Crystal & Space group & Functional & Plasma frequency [eV] & Root mean square (RMS) electron velocity on the Fermi surface [×10⁵ m/s] & Bulk resistivity × electron mean free path [×10⁻¹⁶ Ω m²] & Lowest plasma frequency ωp [eV] & ωp,max [eV] & ρλ product along the best axis [×10⁻¹⁶ Ω m²] \\
\hline
Ca₂NiGa & R3m & r2SCAN+rVV10 & 4.54 & 5.16 & 13.4 & 4.19 & 4.70 & 12.5 \\
CuNiF5 & P-1 & r2SCAN+U & 1.66 & 2.85 & 53.2 & 1.31 & 1.92 & 41.8 \\
Sc₄FeAu₃ & P4/mmm & r²SCAN & 5.02 & 4.67 & 10.4 & 4.03 & 5.44 & 8.68 \\
CaZnPb & P6₃mc & r²SCAN & 1.54 & 4.84 & 106 & 1.11 & 1.72 & 87.8 \\
ScHf2Zn9 & R-3m & r²SCAN & 4.25 & 4.82 & 14.3 & 4.09 & 4.33 & 13.7 \\
Hf₂Zr₃Ga₃ & P6₃/mcm & r²SCAN & 2.18 & 2.12 & 23.6 & 1.99 & 2.51 & 17.4 \\
NiPd₂Se₄ & C2/m & r²SCAN & 3.88 & 4.75 & 16.7 & 3.39 & 4.67 & 12.0 \\
Ti₅Ru₆As & Immm & r²SCAN & 2.60 & 4.12 & 32.1 & 2.23 & 3.10 & 24.0 \\